Within RPBE, diffusion of the W vacancy along the (211) twin boundary in C11b WSi2 (remark: not checked against measurements; may depend on the cell's width) is found to have a segregation energy from the same defect in bulk WSi2 (negative if bound) of -0.35 eV.
diffusion of the Si vacancy along the coincidence interface of tetragonal WSi2(110) with Ta-terminated WC-type TaN(0001) (lattices matched 4:9 by surface cells, in-plane rotation 0.2°, TaN lattice strained to fit by 3.1% and 2.3%) was studied in DFT (r2SCAN) (remark: this method missed its lab check; an idealized interface), where its segregation energy from the same defect in bulk WSi2 (negative if bound) equals -0.93 eV.